Relaxed structures from a DFT study of HCOOH adsorbed on Rh(111) precovered with 1.3 hfac per nm²

They can include metastable forms and reference structures, such as a clean host or a free molecule. Learned potentials proposed many of the starting structures, and made any amorphous part.

A slab (C11F12H4O6Rh100), relaxed in rev-vdW-DF2 with the first 50 atoms held:
133
Lattice="13.4753 0 0 -6.7377 11.67 0 0 0 25" pbc="T T F"
Rh 0 1.556 6
Rh 2.695 1.556 6
Rh 5.39 1.556 6
Rh 8.085 1.556 6
Rh 10.78 1.556 6
Rh -1.347 3.89 6
Rh 1.348 3.89 6
Rh 4.043 3.89 6
Rh 6.738 3.89 6
Rh 9.433 3.89 6
Rh -2.695 6.224 6
Rh 0 6.224 6
Rh 2.695 6.224 6
Rh 5.39 6.224 6
Rh 8.085 6.224 6
Rh -4.043 8.558 6
Rh -1.347 8.558 6
Rh 1.348 8.558 6
Rh 4.043 8.558 6
Rh 6.738 8.558 6
Rh -5.39 10.892 6
Rh -2.695 10.892 6
Rh 0 10.892 6
Rh 2.695 10.892 6
Rh 5.39 10.892 6
Rh 1.348 0.778 8.2
Rh 4.043 0.778 8.2
Rh 6.738 0.778 8.2
Rh 9.433 0.778 8.2
Rh 12.128 0.778 8.2
Rh 0 3.112 8.2
Rh 2.695 3.112 8.2
Rh 5.39 3.112 8.2
Rh 8.085 3.112 8.2
Rh 10.78 3.112 8.2
Rh -1.347 5.446 8.2
Rh 1.348 5.446 8.2
Rh 4.043 5.446 8.2
Rh 6.738 5.446 8.2
Rh 9.433 5.446 8.2
Rh -2.695 7.78 8.2
Rh 0 7.78 8.2
Rh 2.695 7.78 8.2
Rh 5.39 7.78 8.2
Rh 8.085 7.78 8.2
Rh -4.043 10.114 8.2
Rh -1.347 10.114 8.2
Rh 1.348 10.114 8.2
Rh 4.043 10.114 8.2
Rh 6.738 10.114 8.2
Rh 8.091 0.002 10.35
Rh 1.35 2.33 10.345
Rh 2.697 4.669 10.345
Rh 5.399 4.671 10.346
Rh -1.353 6.995 10.349
Rh -2.701 9.332 10.345
Rh 5.384 0.009 10.369
Rh -1.332 2.318 10.39
Rh 4.025 2.315 10.424
Rh 6.728 2.334 10.373
Rh 9.438 2.344 10.384
Rh -0.007 4.668 10.351
Rh 8.085 4.673 10.371
Rh 10.762 4.656 10.368
Rh 1.344 7.006 10.353
Rh 4.056 7.009 10.355
Rh 6.763 7 10.423
Rh 9.429 6.995 10.363
Rh -0.031 9.325 10.392
Rh 2.695 9.338 10.354
Rh 5.402 9.337 10.376
Rh 8.078 9.309 10.399
Rh -4.048 11.661 10.35
Rh 4.067 11.654 10.39
Rh 6.738 11.659 10.361
Rh 8.088 1.543 12.513
Rh 10.783 1.555 12.522
Rh -1.34 3.911 12.518
Rh 1.354 3.95 12.509
Rh 4.032 3.93 12.517
Rh 6.711 3.896 12.512
Rh -2.648 6.21 12.548
Rh 0.026 6.233 12.515
Rh 2.701 6.238 12.52
Rh 5.369 6.218 12.527
Rh -4.024 8.627 12.535
Rh 1.333 8.565 12.519
Rh 4.004 8.554 12.516
Rh -5.37 10.894 12.55
Rh -2.677 10.926 12.501
Rh 0.018 10.9 12.514
Rh 2.683 10.897 12.524
Rh 0 1.643 12.553
Rh 2.653 1.577 12.592
Rh 5.38 1.568 12.629
Rh 9.438 3.882 12.588
Rh -1.362 8.57 12.598
Rh 6.736 8.563 12.573
Rh 8.106 6.219 12.749
Rh 5.392 10.91 12.76
O -2.773 8.298 14.246
O 1.245 1.286 14.259
C -2.98 6.934 14.463
C -5.706 11.589 14.475
H 3.647 2.709 14.607
O 9.13 4.19 14.575
O 6.41 8.859 14.559
O 5.627 1.364 14.746
C 9.039 6.644 14.658
C 6.311 11.305 14.676
C 8.478 5.326 14.762
C 5.745 9.988 14.752
H 8.468 7.455 15.128
H 12.492 0.439 15.174
F 3.795 8.713 15.319
F -3.462 11.277 15.306
F 6.535 4.067 15.357
F -0.768 6.883 15.391
O 3.891 2.578 15.583
C -2.04 6.448 15.581
C -4.785 11.115 15.611
C 4.957 1.832 15.676
F -1.999 5.107 15.697
C 7.276 5.16 15.7
F 6.449 6.221 15.721
C 4.532 9.798 15.675
F 3.705 10.869 15.699
F -4.961 9.824 15.939
F 1.726 0.182 16.73
H 5.252 1.63 16.717
F -2.454 6.948 16.776
F 4.962 9.587 16.94
F 7.714 4.951 16.964

A slab (C11F12H4O6Rh100), relaxed in rev-vdW-DF2 with the first 50 atoms held:
133
Lattice="13.4753 0 0 -6.7377 11.67 0 0 0 25" pbc="T T F"
Rh 0 1.556 6
Rh 2.695 1.556 6
Rh 5.39 1.556 6
Rh 8.085 1.556 6
Rh 10.78 1.556 6
Rh -1.347 3.89 6
Rh 1.348 3.89 6
Rh 4.043 3.89 6
Rh 6.738 3.89 6
Rh 9.433 3.89 6
Rh -2.695 6.224 6
Rh 0 6.224 6
Rh 2.695 6.224 6
Rh 5.39 6.224 6
Rh 8.085 6.224 6
Rh -4.043 8.558 6
Rh -1.347 8.558 6
Rh 1.348 8.558 6
Rh 4.043 8.558 6
Rh 6.738 8.558 6
Rh -5.39 10.892 6
Rh -2.695 10.892 6
Rh 0 10.892 6
Rh 2.695 10.892 6
Rh 5.39 10.892 6
Rh 1.348 0.778 8.2
Rh 4.043 0.778 8.2
Rh 6.738 0.778 8.2
Rh 9.433 0.778 8.2
Rh 12.128 0.778 8.2
Rh 0 3.112 8.2
Rh 2.695 3.112 8.2
Rh 5.39 3.112 8.2
Rh 8.085 3.112 8.2
Rh 10.78 3.112 8.2
Rh -1.347 5.446 8.2
Rh 1.348 5.446 8.2
Rh 4.043 5.446 8.2
Rh 6.738 5.446 8.2
Rh 9.433 5.446 8.2
Rh -2.695 7.78 8.2
Rh 0 7.78 8.2
Rh 2.695 7.78 8.2
Rh 5.39 7.78 8.2
Rh 8.085 7.78 8.2
Rh -4.043 10.114 8.2
Rh -1.347 10.114 8.2
Rh 1.348 10.114 8.2
Rh 4.043 10.114 8.2
Rh 6.738 10.114 8.2
Rh 1.345 2.329 10.345
Rh 6.736 2.338 10.349
Rh -0.009 4.666 10.349
Rh 2.696 4.673 10.345
Rh 5.393 4.674 10.35
Rh -2.702 9.33 10.348
Rh 5.385 0.001 10.351
Rh 8.095 -0.001 10.351
Rh 4.012 2.322 10.394
Rh 9.446 2.339 10.397
Rh 12.135 2.314 10.405
Rh 8.086 4.674 10.366
Rh 10.762 4.655 10.365
Rh -1.353 6.997 10.35
Rh 1.344 7.009 10.352
Rh 4.055 7.011 10.356
Rh 6.762 7.001 10.42
Rh 9.429 6.996 10.363
Rh -0.031 9.323 10.395
Rh 2.697 9.342 10.355
Rh 5.401 9.339 10.376
Rh 8.08 9.311 10.397
Rh -4.048 11.663 10.353
Rh 4.068 11.665 10.426
Rh 6.736 11.66 10.363
Rh 8.055 1.539 12.51
Rh 0.016 1.639 12.541
Rh 5.385 1.566 12.521
Rh -1.33 3.925 12.509
Rh 4.037 3.912 12.52
Rh 6.701 3.878 12.511
Rh 1.36 3.95 12.508
Rh 0.027 6.235 12.513
Rh 2.702 6.238 12.519
Rh 5.368 6.215 12.526
Rh -4.02 8.629 12.535
Rh 1.334 8.566 12.523
Rh 4.005 8.55 12.518
Rh -5.355 10.899 12.549
Rh -2.661 10.941 12.508
Rh 0.008 10.91 12.527
Rh 2.673 10.888 12.532
Rh 2.674 1.587 12.598
Rh 10.776 1.558 12.61
Rh 9.423 3.899 12.557
Rh -2.652 6.211 12.551
Rh -1.364 8.572 12.604
Rh 6.744 8.56 12.565
Rh 8.097 6.214 12.747
Rh 5.405 10.887 12.768
O 1.237 1.303 14.25
O -2.789 8.284 14.253
C -3.005 6.921 14.468
C -5.681 11.602 14.473
O 9.143 4.193 14.556
O 6.499 8.842 14.56
C 8.451 5.315 14.74
C 9.009 6.635 14.661
C 6.343 11.282 14.676
O 10.851 1.894 14.768
C 5.807 9.954 14.758
H 8.435 7.443 15.132
H 12.507 0.409 15.162
H 8.882 1.652 15.344
F 6.554 3.979 15.334
F 3.902 8.621 15.344
F -3.443 11.462 15.344
F -0.809 6.893 15.436
C 9.916 1.953 15.571
C -2.073 6.436 15.593
C -4.743 11.168 15.611
F -2.002 5.083 15.687
C 7.247 5.105 15.667
F 6.381 6.136 15.675
C 4.615 9.719 15.696
F 3.751 10.767 15.75
F -4.818 9.855 15.891
F 1.668 0.172 16.749
O 10.075 2.345 16.819
F -2.517 6.891 16.794
H 10.998 2.66 16.941
F 7.689 4.927 16.937
F 5.069 9.513 16.954

A slab (C11F12H4O6Rh100), relaxed in rev-vdW-DF2 with the first 50 atoms held:
133
Lattice="13.4753 0 0 -6.7377 11.67 0 0 0 25" pbc="T T F"
Rh 0 1.556 6
Rh 2.695 1.556 6
Rh 5.39 1.556 6
Rh 8.085 1.556 6
Rh 10.78 1.556 6
Rh -1.347 3.89 6
Rh 1.348 3.89 6
Rh 4.043 3.89 6
Rh 6.738 3.89 6
Rh 9.433 3.89 6
Rh -2.695 6.224 6
Rh 0 6.224 6
Rh 2.695 6.224 6
Rh 5.39 6.224 6
Rh 8.085 6.224 6
Rh -4.043 8.558 6
Rh -1.347 8.558 6
Rh 1.348 8.558 6
Rh 4.043 8.558 6
Rh 6.738 8.558 6
Rh -5.39 10.892 6
Rh -2.695 10.892 6
Rh 0 10.892 6
Rh 2.695 10.892 6
Rh 5.39 10.892 6
Rh 1.348 0.778 8.2
Rh 4.043 0.778 8.2
Rh 6.738 0.778 8.2
Rh 9.433 0.778 8.2
Rh 12.128 0.778 8.2
Rh 0 3.112 8.2
Rh 2.695 3.112 8.2
Rh 5.39 3.112 8.2
Rh 8.085 3.112 8.2
Rh 10.78 3.112 8.2
Rh -1.347 5.446 8.2
Rh 1.348 5.446 8.2
Rh 4.043 5.446 8.2
Rh 6.738 5.446 8.2
Rh 9.433 5.446 8.2
Rh -2.695 7.78 8.2
Rh 0 7.78 8.2
Rh 2.695 7.78 8.2
Rh 5.39 7.78 8.2
Rh 8.085 7.78 8.2
Rh -4.043 10.114 8.2
Rh -1.347 10.114 8.2
Rh 1.348 10.114 8.2
Rh 4.043 10.114 8.2
Rh 6.738 10.114 8.2
Rh 1.341 2.334 10.349
Rh 6.735 2.333 10.349
Rh 2.691 4.673 10.349
Rh 5.39 4.671 10.348
Rh 8.092 4.669 10.349
Rh -2.701 9.331 10.346
Rh -4.047 11.663 10.349
Rh 1.361 11.664 10.344
Rh 5.386 0.002 10.354
Rh -1.34 2.329 10.433
Rh 4.012 2.322 10.394
Rh 9.453 2.324 10.376
Rh -2.669 4.653 10.366
Rh -0.004 4.674 10.373
Rh -4.039 6.996 10.354
Rh -1.346 6.993 10.361
Rh 1.321 6.992 10.393
Rh 4.039 7.01 10.353
Rh 6.74 7.021 10.382
Rh -0.015 9.324 10.383
Rh 2.694 9.337 10.357
Rh 5.399 9.344 10.372
Rh 8.094 9.311 10.406
Rh 4.074 11.667 10.427
Rh 6.736 11.664 10.362
Rh 0.02 1.618 12.536
Rh 5.391 1.574 12.523
Rh 8.056 1.556 12.511
Rh 1.386 3.939 12.503
Rh 4.058 3.911 12.518
Rh 6.731 3.891 12.52
Rh 9.403 3.907 12.509
Rh 2.711 6.24 12.52
Rh 5.378 6.211 12.521
Rh 8.065 6.197 12.514
Rh 4.016 8.549 12.517
Rh -1.338 8.645 12.537
Rh 1.346 8.58 12.525
Rh -5.346 10.886 12.54
Rh -2.668 10.944 12.507
Rh 0.021 10.925 12.522
Rh 2.677 10.893 12.533
Rh 2.678 1.579 12.597
Rh 10.749 1.564 12.635
Rh -1.359 3.917 12.575
Rh -2.738 6.206 12.558
Rh 6.758 8.541 12.571
Rh -4 8.566 12.581
Rh -0.011 6.254 12.753
Rh 5.411 10.874 12.755
O 1.246 1.27 14.245
O -2.583 8.309 14.234
H 8.613 2.545 14.537
C -2.386 6.946 14.465
C -5.671 11.573 14.468
O -1.018 4.203 14.562
O 6.493 8.806 14.557
C -0.93 6.652 14.671
C 6.356 11.249 14.672
O 10.873 1.728 14.771
C -0.361 5.337 14.753
C 5.817 9.922 14.764
H 12.515 0.379 15.149
H -0.374 7.457 15.167
F 1.614 4.093 15.293
F 3.907 8.592 15.337
F -3.425 11.441 15.317
F 8.861 6.832 15.357
O 8.873 2.526 15.522
C -3.324 6.498 15.598
C -4.72 11.121 15.589
C 10.104 2.112 15.66
C 0.861 5.158 15.666
F 1.668 6.245 15.699
C 4.617 9.693 15.696
F 3.752 10.736 15.741
F 10.194 5.165 15.816
F -4.776 9.802 15.829
F 1.693 0.093 16.744
H 10.442 2.121 16.708
F -2.966 7.106 16.759
F 0.442 4.925 16.933
F 5.063 9.486 16.956

A slab (C11F12H4O6Rh100), relaxed in rev-vdW-DF2 with the first 50 atoms held:
133
Lattice="13.4753 0 0 -6.7377 11.67 0 0 0 25" pbc="T T F"
Rh 0 1.556 6
Rh 2.695 1.556 6
Rh 5.39 1.556 6
Rh 8.085 1.556 6
Rh 10.78 1.556 6
Rh -1.347 3.89 6
Rh 1.348 3.89 6
Rh 4.043 3.89 6
Rh 6.738 3.89 6
Rh 9.433 3.89 6
Rh -2.695 6.224 6
Rh 0 6.224 6
Rh 2.695 6.224 6
Rh 5.39 6.224 6
Rh 8.085 6.224 6
Rh -4.043 8.558 6
Rh -1.347 8.558 6
Rh 1.348 8.558 6
Rh 4.043 8.558 6
Rh 6.738 8.558 6
Rh -5.39 10.892 6
Rh -2.695 10.892 6
Rh 0 10.892 6
Rh 2.695 10.892 6
Rh 5.39 10.892 6
Rh 1.348 0.778 8.2
Rh 4.043 0.778 8.2
Rh 6.738 0.778 8.2
Rh 9.433 0.778 8.2
Rh 12.128 0.778 8.2
Rh 0 3.112 8.2
Rh 2.695 3.112 8.2
Rh 5.39 3.112 8.2
Rh 8.085 3.112 8.2
Rh 10.78 3.112 8.2
Rh -1.347 5.446 8.2
Rh 1.348 5.446 8.2
Rh 4.043 5.446 8.2
Rh 6.738 5.446 8.2
Rh 9.433 5.446 8.2
Rh -2.695 7.78 8.2
Rh 0 7.78 8.2
Rh 2.695 7.78 8.2
Rh 5.39 7.78 8.2
Rh 8.085 7.78 8.2
Rh -4.043 10.114 8.2
Rh -1.347 10.114 8.2
Rh 1.348 10.114 8.2
Rh 4.043 10.114 8.2
Rh 6.738 10.114 8.2
Rh -2.703 9.329 10.344
Rh -4.05 11.662 10.349
Rh 5.385 0.001 10.35
Rh 8.094 0.001 10.354
Rh -1.329 2.317 10.391
Rh 1.348 2.341 10.364
Rh 4.011 2.322 10.392
Rh 6.738 2.338 10.352
Rh 9.443 2.344 10.386
Rh 0.003 4.664 10.371
Rh 2.687 4.669 10.365
Rh 5.392 4.671 10.351
Rh 8.088 4.674 10.37
Rh 10.763 4.659 10.366
Rh -1.353 6.993 10.352
Rh 1.343 7.006 10.352
Rh 4.054 7.009 10.355
Rh 6.763 6.999 10.419
Rh 9.43 6.993 10.364
Rh -0.031 9.323 10.394
Rh 2.695 9.338 10.355
Rh 5.402 9.338 10.375
Rh 8.078 9.307 10.394
Rh 4.068 11.655 10.393
Rh 6.738 11.66 10.36
Rh 8.074 1.542 12.522
Rh 5.39 1.563 12.52
Rh 10.783 1.553 12.528
Rh -1.354 3.91 12.509
Rh 4.053 3.909 12.512
Rh 6.708 3.876 12.514
Rh 5.372 6.216 12.524
Rh 0.017 6.25 12.51
Rh 2.708 6.259 12.511
Rh -4.025 8.625 12.527
Rh 1.332 8.573 12.522
Rh 4.007 8.559 12.517
Rh -5.361 10.886 12.538
Rh -2.661 10.941 12.504
Rh 0.012 10.914 12.524
Rh 2.683 10.9 12.528
Rh -0.002 1.631 12.552
Rh 2.681 1.571 12.586
Rh 9.438 3.88 12.585
Rh 1.354 3.961 12.615
Rh -2.651 6.206 12.567
Rh -1.367 8.574 12.601
Rh 6.739 8.561 12.569
Rh 8.1 6.214 12.739
Rh 5.4 10.909 12.768
O 1.278 1.261 14.239
O -2.81 8.305 14.236
C -3.021 6.945 14.479
C -5.676 11.568 14.468
H -0.565 3.154 14.648
O 9.137 4.191 14.568
O 6.436 8.846 14.562
O 1.638 4.085 14.745
C 8.455 5.311 14.75
C 8.995 6.64 14.66
C 6.341 11.29 14.68
C 5.772 9.974 14.759
H 8.406 7.441 15.126
H 12.528 0.419 15.191
F 6.537 3.988 15.311
F 3.818 8.708 15.327
F -3.435 11.361 15.32
F -0.795 6.738 15.38
O -0.282 3.22 15.616
C -2.115 6.519 15.644
C -4.742 11.121 15.604
C 0.925 3.713 15.686
C 7.235 5.104 15.661
F 6.375 6.144 15.656
C 4.561 9.788 15.684
F 3.74 10.863 15.714
F -4.865 9.819 15.916
F -2.253 5.223 15.972
F 1.707 0.164 16.731
H 1.294 3.795 16.72
F -2.416 7.252 16.747
F 7.654 4.924 16.935
F 4.994 9.571 16.948
